With transition-state theory on RPBE//r2SCAN+rVV10, we obtain for the etch step (*O)3Si(CH3) + HF(g) + NH3(g) → (*O)3SiF + CH4(g) + NH3(g) (HF replacing CH3, with NH3 as the proton's relay) on α-cristobalite SiO2(101) at 4.9 Si-CH3 groups/nm² (simulation cell of 1.63 nm²) (remark: r2SCAN+rVV10 missed its lab check on barriers) a log10 of the forward rate constant (s⁻¹) at 25 °C, starting from the adsorbed reactant of -16.8.